* ordered LiIn0.5Ga0.5Se2 (space group I-42m, no. 121): SOGGA V/N 23 Å³ per atom
* ordered InP0.5As0.5 (space group Pm, no. 6), (001) in-plane biaxial strain of +1.6%: PBEsol V/N 27 Å³ per atom
* Cr4Zn2CP (space group P-3m1, no. 164): HSE06 (remark: doubtful: it relaxed to a cell whose proportions differ from the given one's by over 8%) theoretical energy gap 0.0 eV
* Ti2N2Se (space group P-3m1, no. 164): MACE-MPA-0 (machine-learned potential) elastic stiffness constant C44 60.81 GPa, νH 0.338, speed of sound (longitudinal, polycrystalline) 6.255 km/s, shear sound speed (polycrystalline) 3.094 km/s, θD from the mean sound velocity 440.4 K
* Au3Ge (space group Pmmn, no. 59): r²SCAN (remark: doubtful) refractive index at 589 nm 2.870
* Mn2AlSi (space group I4/mmm, no. 139), FM state: r²SCAN-L electronic density of states near the Fermi level (within about 0.4 eV) 0.501 states/eV per atom, spin polarization around the Fermi energy -39.10 %, highest spin magnetic moment among all atomic sites 2.168 μ_B
* ordered Cd0.75Hg0.25Te (space group Pmm2, no. 25): LDA theoretical energy gap 0.2 eV [experimental value: Cd0.75Hg0.25Te (alloy, F-43m): optical gap = 1.03 eV (film, electrodeposited, annealed at 300 C, optical absorption)]
* NaAgTlAlS4 (space group I-4), on the lattice of CuAgTlAlS4: LMBJ theoretical energy gap 2.1 eV
* Bi3SbS2Te4 (space group R3m): rev-vdW-DF2 V/N 31 Å³ per atom
* Ti4CoPd (space group P4/mmm, no. 123): MACE-MPA-0 (machine-learned potential) elastic stiffness constant C44 67.44 GPa, νH 0.367, speed of sound (longitudinal, polycrystalline) 5.824 km/s, shear sound speed (polycrystalline) 2.669 km/s, θD from the mean sound velocity 361.2 K
* GdGaO3 (space group Pm-3m): TPSSh extinction coefficient k at 589 nm 0.000
* MnRh2Al4 (space group P4/mmm, no. 123), in the MnRh2Cd4 lattice: r²SCAN θD from the mean sound velocity 342.2 K
* NbIrPb (space group F-43m, no. 216): PBEsol Hill-averaged shear modulus GH 58.60 GPa, modulus of elasticity (Hill average) 158.2 GPa, elastic stiffness constant C11 253.9 GPa, elastic stiffness constant C12 135.7 GPa, elastic stiffness constant C44 58.26 GPa
* Nb7Ge (space group I4/mmm, no. 139), ε_[110] = +3%, uniaxial: SOGGA electronic density of states near the Fermi level (within about 0.2 eV) 1.145 states/eV per atom
* Bi3GaS3Te3 (space group Pm), +1.2% biaxial strain in the (001) plane: GW (G0W0 from r²SCAN) threshold energy for strong absorption (10 per micrometer) 2.130 eV, reflectance (589 nm) 42.58 %, refractive index at 589 nm 4.714, extinction coefficient k at 589 nm 0.434, refractive index at 193 nm 0.938, extinction coefficient k at 193 nm 1.816
* Zr4GaSnC2 (space group P-6m2, no. 187): SevenNet-l3i5 (machine-learned potential) elastic stiffness constant C44 61.32 GPa, νH 0.301, speed of sound (longitudinal, polycrystalline) 5.514 km/s, shear sound speed (polycrystalline) 2.940 km/s, θD from the mean sound velocity 375.2 K
* Ba3Mg2Cu2Bi4 (space group P-3m1, no. 164): SCAN (remark: doubtful: it includes the strain energy of another functional's geometry) enthalpy of formation -0.7 eV per atom
* KCdCO3H (space group P-6m2): SevenNet-l3i5+D3(BJ) (machine-learned potential) Hill-averaged shear modulus GH 15.10 GPa, modulus of elasticity (Hill average) 41.52 GPa, elastic stiffness constant C11 80.65 GPa, elastic stiffness constant C12 61.01 GPa, elastic stiffness constant C13 28.38 GPa, elastic stiffness constant C33 102.8 GPa
* lanthanum yttrium oxide (space group Imma, no. 74): r²SCAN electron effective mass 0.84 m_e
* LiCd2GaSe3S (space group Cc): PET-OMat-S+D3(BJ) (machine-learned potential) V/N 25 Å³ per atom
* ScBN2 (space group P3m1, no. 156): rMS-RPBEl V/N 10 Å³ per atom
* C20H18 (space group C2, no. 5), 1.5 GPa: r²SCAN+D3(BJ) lowest Γ-point phonon frequency excluding acoustic modes (imaginary reported as negative) 61.10 cm-1
* AgAlGeS4 (space group C2, no. 5): PBEsol (remark: doubtful: it relaxed to a cell whose proportions differ from the given one's by over 8%) threshold energy for strong absorption (10 per micrometer) 2.643 eV, reflectance (589 nm) 24.80 %, refractive index at 589 nm 2.939, extinction coefficient k at 589 nm 0.343, refractive index at 193 nm 2.249, extinction coefficient k at 193 nm 1.830
* BaLa2Hg4 (space group Immm, no. 71): AM05 (remark: doubtful: it includes the strain energy of another functional's geometry) enthalpy of formation -0.5 eV per atom
* TaNi2 (space group Fd-3m, no. 227): SevenNet-l3i5 (machine-learned potential) speed of sound (longitudinal, polycrystalline) 5.220 km/s, shear sound speed (polycrystalline) 2.560 km/s, θD from the mean sound velocity 365.2 K
* ordered In0.5Ga0.5Sb (space group R-3m, no. 166): SevenNet-l3i5 (machine-learned potential) bulk modulus B 49 GPa
* Ag4PbBi (space group F-43m): r²SCAN bulk modulus B 74 GPa
* WAs (space group P4/nmm, no. 129), in the WSi lattice: rVV10 electronic density of states near the Fermi level (within about 0.2 eV) 0.421 states/eV per atom, average electron speed at the Fermi level 6.765 10⁵ m/s
* Rb3RhH6 (space group Fm-3m), at 3 GPa: r²SCAN threshold energy for strong absorption (10 per micrometer) 4.593 eV, reflectance (589 nm) 10.96 %, refractive index at 589 nm 1.990, extinction coefficient k at 589 nm 0.000, refractive index at 193 nm 1.329, extinction coefficient k at 193 nm 1.366
* CaLaAlS4 (space group P21/m, no. 11): MS2 (remark: doubtful: it includes the strain energy of another functional's geometry) enthalpy of formation -1.9 eV per atom
* SrCrSi4O10 (space group P4/ncc): LDA+U net magnetic moment μ 0.2 Bohr magnetons per atom
* C8O4Se2 (space group Pca21, no. 29): rVV10 hole effective mass (harmonic mean over directions) 2.841 m_e, Hill-averaged shear modulus GH 4.61 GPa, modulus of elasticity (Hill average) 12.63 GPa, νH 0.370